Simulation summary

r2SCAN+rVV10 with HSE06 band edges run on TiSi(001) (Pnma) deposited on WS2(0001) (P63/mmc) (remark: this method failed a lab check: a barrier's change between two metals on one substrate) finished: n-type SBH = 0.40 eV, p-type SBH = 1.10 eV